First-principles data

| formula | symmetry | theory | result |
|---|---|---|---|
| Cu6AlGe | Pmm2 | DFT (r2SCAN) | field gradient Vzz (Al) 0.31 ×10²¹ V/m²; field gradient's asymmetry (Al) 0.06; quadrupole coupling size (Al) 1.10 MHz; highest NQR line (Al) 0.330 MHz; field gradient Vzz (Ge) -2.31 ×10²¹ V/m²; field gradient's asymmetry (Ge) 0.04 |
| FeMgY3 | C2/m, No. 12 | DFT (r2SCAN) | field gradient Vzz (Mg) 1.06 ×10²¹ V/m²; field gradient's asymmetry (Mg) 0.28; quadrupole coupling size (Mg) 5.09 MHz; highest NQR line (Mg) 1.50 MHz; field gradient Vzz (Fe) -3.27 ×10²¹ V/m²; field gradient's asymmetry (Fe) 0.06 |